First-principles data

DFT-HSE06 gives Tl2InCl3 (No. 63) a theoretical least direct gap of 2.96 eV, a theoretical band gap with spin-orbit coupling of 2.76 eV and a theoretical least direct gap with spin-orbit coupling of 2.76 eV. DFT-r2SCAN predicts that La8Ag2In (No. 12) has an absorption of a small sphere in water (400 to 700 nm) of 19 μm²/μm³ and an absorption of a small sphere in water (700 to 1350 nm) of 4.1 μm²/μm³. r2SCAN+rVV10 predicts that La6CTe5 (No. 12) has a mean interband ε2 from 800 to 2500 nm of 7.9. DFT-HSE06 gives Fe21O23 (No. 1) a theoretical band gap of 1.71 eV. DFT-r2SCAN gives CoNi2IrAl4 (No. 166) a colour CIELAB (L*) of 73, a colour CIELAB (a*) of 4, a colour CIELAB (b*) of 6 and a colour CIELAB (C*) of 8. DFT-r2SCAN gives Mg12AuIn3 (No. 123) a theoretical band gap of 0.00 eV. r2SCAN+rVV10 predicts that C11H10N2O2S2 (No. 2) has a distance to the next valence band of 0.03 eV. DFT-HSE06 gives Tutton salt K2Ni(SeO4)2·6H2O a sizes of the largest moments within atomic spheres (Ni) of 1.74 μB. DFT-r2SCAN gives Zr4AuC2Bi (No. 187) a mean Bader charge (Zr) of 1.67 e, a mean Bader charge (Au) of -1.35 e, a mean Bader charge (C) of -2.21 e and a mean Bader charge (Bi) of -0.91 e. r2SCAN+rVV10 gives C18H6F18N2 (No. 2) an electrons per atom (filled shells, F 2p) of 5.2 and a band centre from the valence band top (filled shells, F 2p) of -5.75 eV. r2SCAN+rVV10 predicts that Bi2InSe4Cl (No. 12) has a theoretical band gap of 1.38 eV. DFT-r2SCAN predicts that FeNi6Al3 (P21/m) has a plasma frequency of 3.85 eV, a rms Fermi velocity of 3.31 ×10⁵ m/s, a resistivity times mean free path of 13.1 ×10⁻¹⁶ Ω m², a lowest plasma frequency of 3.14 eV, a highest plasma frequency of 4.79 eV and a resistivity times mean free path along best axis of 8.52 ×10⁻¹⁶ Ω m². r2SCAN+rVV10 predicts that arsenious sulfide (No. 12) has a bulk modulus of 25 GPa. Measurements on As2S3 (amorphous) find a bulk modulus of 13 GPa (adiabatic). DFT-r2SCAN gives CaCoSn3 (No. 107) a plasma frequency of 3.51 eV, a rms Fermi velocity of 5.03 ×10⁵ m/s, a resistivity times mean free path of 21.0 ×10⁻¹⁶ Ω m², a lowest plasma frequency of 3.24 eV, a highest plasma frequency of 3.99 eV and a resistivity times mean free path along best axis of 17.7 ×10⁻¹⁶ Ω m². DFT-r2SCAN gives Na3Bi2SbS6 (C2/m) an electrons per atom (filled shells, S 3p) of 4.9 and a band centre from the valence band top (filled shells, S 3p) of -2.34 eV. DFT-r2SCAN gives Zr2PdAu3Al2 (No. 156) an interband ε2 (0.5 eV) of 35, an interband ε2 (0.75 eV) of 20, an interband ε2 (1 eV) of 24, an interband ε2 (1.25 eV) of 22, an interband ε2 (1.5 eV) of 15 and an interband ε2 (2 eV) of 18.